Simulation summary

Compound, Symmetry, System, Functional, Remark, Result
CHOH on the (0001) surface of ruthenium precovered with 5.9 oxygen atoms per nm², -, 1.02 nm² of surface per periodic cell, optB88-vdW//rev-vdW-DF2, the same calculation in rev-vdW-DF2 missed its lab check on clean surfaces, "formation energy taking CH4(g), H2O(g) and H2(g) as reference states 1.20 eV"
a-Ga-Zn-O (cation ratio Ga:Zn = 5:1), -, "Ga atom (bonded to 5 O; 3.27 Å from the defect) at an O vacancy holding one H (charge -1; as H on metal; the missing O was bonded to 3 Ga; nearest metals Ga at 1.6 Å, Ga at 1.7 Å, Ga at 2.1 Å, Ga at 3.2 Å and Ga at 3.6 Å)", r2SCAN, such values missed their lab check; a learned potential made the glass; metals trap two of the electrons, ⁷¹Ga quadrupole coupling constant (C_Q) -14.9 MHz; EFG tensor asymmetry 0.31
α-cristobalite SiO2(101) with 4.9 single silanols per nm², -, "reaction O-Mn(iPr-amd)* + H2O + H2O → O-Mn(OH)* + HiPr-amd + H2O (co-reactant's ligand exchange; following O-H* + Mn(iPr-amd)2 → O-Mn(iPr-amd)* + HiPr-amd; the grafted Mn is bonded to one O and one OH of the surface; iPr-amd = N,N'-diisopropylacetamidinato), 1.63 nm² cell", r2SCAN+rVV10, this method missed its lab check on barriers; a barrierless path may exist; a lower path may exist, E_a (relative to the adsorbed state) 0.56 eV; ΔE‡ measured from the infinitely separated reactants -0.83 eV; reverse barrier from the adsorbed products 0.66 eV; effective energy barrier including the desorption step (largest climb from any state to any later state) 2.17 eV
zinc blende Al0.75Sc0.25N with Zn on 2.08% of the cation sites and Zr on 2.08% of the cation sites, -, "stress-free, one quasi-random Al34Sc12ZrZnN48 cell", r2SCAN+rVV10, -, volume per cation 22.89 Å3
"aniline adsorbed on hydroxylated α-Al2O3(0001), with 5.1 terminal OH and 5.1 bridging OH per nm²", -, "not dissociated, surface concentration 0.73E14 cm-2", r2SCAN+rVV10, "at best metastable, as a reacted form is lower in r2SCAN+rVV10; a bond of the surface opens", deformation energy of the surface 1.19 eV; deformation energy of the adsorbate 0.27 eV; adsorbate-surface interaction energy E_int at the adsorbed geometry -2.66 eV; nonlocal dispersion contribution to the adsorption energy -0.45 eV
amorphous oxide with a metal composition of In:Ga:Zn = 10:1:1, -, "O atom (bonded to 4 In at 2.16 to 2.58 Å), defect-free, melt-quenched sample 6", r2SCAN, such values missed their lab check; a learned potential made the glass, ¹⁷O quadrupolar coupling constant C_Q 3.38 MHz; EFG tensor asymmetry 0.42
amorphous In-Ga-Zn oxide (In:Ga:Zn = 1:3:6), -, "In atom (bonded to 5 O; 3.96 Å from the defect) at an O vacancy with one H 2.9 Å away (charge -1; as H on metal; the missing O was bonded to 1 Ga and 2 Zn; the metals nearest to the vacant site are Ga at 1.5 Å, Zn at 1.7 Å, Zn at 1.8 Å, Zn at 2.7 Å and Ga at 3.3 Å)", r2SCAN, "not checked against measurements; a learned potential made the glass; metals trap two of the electrons, and in HSE06 such forms are almost never as stable as charge +1; without the cell's charged background, about 0.2 eV higher per unit of positive charge; with the core hole its sign may differ", In 1s XPS binding energy shift (initial-state approximation) referenced to the mean of all In sites in the defect-free film -0.06 eV; initial-state chemical shift of the In 1s XPS binding energy from the same atom's defect-free value -0.01 eV
reaction Al(dmap)(CH3)2* → Al(dmap)(CH3)* + CH3* on Al-terminated θ-CuAl2(001) precovered with 3.3 dmap per nm², -, "1.83 nm² cell, dmap: 1-dimethylamino-2-propoxide", optB88-vdW//rev-vdW-DF2, this method puts whole depositions too far uphill, reaction energy with each species adsorbed separately 1.27 eV
uncoated wurtzite-phase ZnO (10-10), -, "ordered monolayer of the phosphonic acid C10H6F17O3P (R-PO(OH)2 → RPO3H* + H*, R = 1H,1H,2H,2H-perfluorodecyl, H* on a surface anion), 2.39 molecules per square nanometre, with 2 in the computational cell", rev-vdW-DF2, this kind of calculation missed its lab check, "d_SAM (top uncoated-surface atom to top adsorbate atom, excl. H) 11.7 Å"
amorphous In-Ga-Zn oxide (In:Ga:Zn = 1:4:1), -, "In atom (bonded to 5 O; 2.68 Å from the defect) at interstitial H (charge +1; as a hydroxyl; nearest metals Zn at 2.4 Å, In at 2.7 Å, In at 2.8 Å, Zn at 2.9 Å and Ga at 3.2 Å)", r2SCAN, "such values missed their lab check, which had only other elements; a learned potential made the glass", ¹¹⁵In C_Q 278 MHz; EFG tensor asymmetry 0.73
zircon-type hafnium(IV) silicate, -, "P at the Si position next to P at the Si position, charge +1, spin 1/2, about C1 symmetry, nucleus: O with 1 P at 1.68 Å and 2 Hf at 2.11 to 2.19 Å, 1.68 Å from the atom with the most spin", HSE06, this charge is never the stable one, atomic p spin population ρ_p (PAW sphere) 0.125 electrons
the aqueous cleavage of the Si-Ge bond of SiH2(GeH3)-GeH3 (a cluster model of SiGe) by F⁻ with NH4⁺, -, "3 further explicit waters, etchant at 1 mol/L, its parts already together, associative path", ωB97M-V/SMD//B3LYP-D4, "this method missed its lab check; no saddle was found, so a constrained structure stands in for it", "electronic energy change from the isolated reactants to transition state 2 (Si-Ge bond dissociation) 19.0 kJ mol⁻¹; electronic energy change from the separated reactants to the third transition state, in which a new Si–O bond is formed 23.1 kJ mol⁻¹"
amorphous In-Ga oxide (In:Ga = 1:1), -, "O atom (bonded to 1 In and 2 Ga; 2.89 Å from the defect) at an O vacancy holding one H (charge +1; as H on metal; the missing O was bonded to 1 In and 2 Ga; nearest metals Ga at 1.9 Å, In at 2.2 Å, Ga at 2.4 Å, Ga at 2.9 Å and Ga at 3.5 Å)", r2SCAN, such values missed their lab check; a learned potential made the glass, ¹⁷O quadrupolar coupling constant C_Q 6.09 MHz; EFG tensor asymmetry 0.16
amorphous In-Ga-Zn oxide (In:Ga:Zn = 1:1:2), -, "Zn atom (bonded to 4 O; 3.39 Å from the defect) at an O vacancy holding two H (charge +2; as one H on metal and a hydroxyl; the missing O was bonded to 1 In, 1 Ga and 2 Zn; nearest metals Zn at 2.0 Å, Zn at 2.0 Å, In at 2.2 Å, Ga at 2.4 Å and Zn at 3.4 Å)", HSE06 on r2SCAN geometries, such values missed their lab check; a learned potential made the glass, ⁶⁷Zn C_Q -26.1 MHz
a-In-Ga-O (cation ratio In:Ga = 1:2), -, "O atom (neighbours Ga at 1.85 Å (which has 4 O), Ga at 1.98 Å (4 O), In at 2.13 Å (6 O); 3.9 Å from the defect) at an O vacancy holding one H (charge 0; as H on metal; the missing O was bonded to 4 Ga; nearest metals Ga at 1.7 Å, Ga at 2.0 Å, Ga at 2.1 Å, Ga at 2.1 Å and Ga at 3.3 Å)", LAK on r2SCAN geometries, not checked against measurements; a learned potential made the glass; this form is never the stable one in HSE06, one-third of the trace of the ¹⁷O hyperfine tensor -70.1 MHz; oxygen-17 principal hyperfine parameter A of smallest magnitude -58.6 MHz; ¹⁷O HFC tensor principal value of intermediate magnitude -58.9 MHz; principal value of A(¹⁷O) with the largest magnitude -92.9 MHz
monoclinic HfO2, P21/c, "Ti on Hf's site next to a vacancy of O, in its lowest form at each charge", r2SCAN, not checked against measurements, "relaxation volume ΔV_rel of the +2 charge state, Fermi energy at the valence band edge -5.2 Å3; relaxation volume in charge state +2 with the Fermi level at the conduction band minimum -3.5 Å3; strain derivative of the defect formation energy, dE_f/dε, for biaxial tension in the (001) plane, q = +2, E_F at the VBM 109 meV/%; rate of change of formation energy with axial tensile strain, stress applied along [100] only, charge +2, electron chemical potential at the valence band maximum 66 meV/%"
amorphous In-Ga-Zn oxide (In:Ga:Zn = 4:1:1), -, "O atom (bonded to 2 In and 1 Zn; 3.20 Å from the defect) at interstitial H (charge +1; as a hydroxyl; nearest metals In at 2.7 Å, Zn at 2.7 Å, Zn at 2.8 Å, In at 2.8 Å and In at 2.9 Å)", LAK on r2SCAN geometries, such values missed their lab check; a learned potential made the glass, ¹⁷O quadrupolar coupling constant C_Q 4.07 MHz
one He atom on free-standing monolayer h-BN with a divacancy, -, -, r2SCAN+rVV10, -, ΔZPVE at the translocation transition state (free gas as reference) 0.075 eV
GaN (gallium mononitride), -, "Fe at the Ga position next to Ca at the Ga position, charge +1, spin 5/2, about Cs symmetry, nucleus: Ga with 4 N at 1.92 to 1.97 Å, 6.24 Å from the atom with the most spin, mean of 2 alike", HSE06, the ground state is unsure; the isotropic part lacks core polarization, A_iso(⁶⁹Ga) -18.9 MHz; ⁶⁹Ga anisotropic hyperfine parameter b (A∥ = a + 2b) 0.34 MHz
MoP (molybdenum monophosphide), No. 187, "cleavage along the (10-11) plane, WC-type lattice, fracture surfaces ending in Mo and P respectively, their top layers 1.75 Å apart in the bulk", r2SCAN, r2SCAN probably overstates the clean faces' magnetism, traction at a rigid opening displacement of 1.05 Å 23.7 GPa; traction at a rigid opening displacement of 1.4 Å 14.2 GPa; traction at a rigid opening displacement of 1.9 Å 6.43 GPa; traction at a rigid opening displacement of 2.6 Å 2.39 GPa; traction at a rigid opening displacement of 3.6 Å 0.65 GPa
4H-carborundum, No. 186, "C monovacancy next to P at the C position, 4H polytype, charge -1, C1 symmetry, atom: the defect's P, with 4 Si as neighbours", RPBE at r2SCAN's lattice, the structure may be metastable in r2SCAN, largest wavenumber from the one-atom partial Hessian (rest of the lattice frozen) 460 cm⁻¹
bilayer of H-MoSeTe (Se-Mo-Te from the bottom) on H-MoSeTe (Te-Mo-Se from the bottom) in AbA CbC stacking, -, "stacking sequence read from the bottom up, capital letters denote anions", optB86b-vdW, not checked against measurements; sensitive to the choice of valence shells, energy measured from that of the AbA BaB registry 8.50 meV per unit cell; interlayer gap Δz between the interfacial atomic planes 3.106 Å
interstitial Sr atom in porous organosilicate glass (SiCOH) with two methyls per three Si atoms, -, E_F at midgap, DD-PBE0 on r2SCAN geometries, not checked against measurements; the glass is a bond-switching model, lowest-energy charge state 2 e
the reaction SiH2Cl2* → SiHCl2* + H* on Si-terminated tetragonal WSi2(112) precovered with 9.6 CO per nm², -, 1.24 nm² cell, RPBE//rev-vdW-DF2, "the layer has a lower arrangement that the search missed; the surface itself rearranges; counts from the reactant's rearranged layer; the top may be too high, as its layer is in a higher form than the reactant's; the search may have missed a lower arrangement of the layer; may include a further rebuilding of the surface; the layer is metastable; only an estimate, as no saddle converged; it binds differently on the clean surface", "transition-state energy relative to that on the clean surface, both referenced to the gas phase 2.18 eV"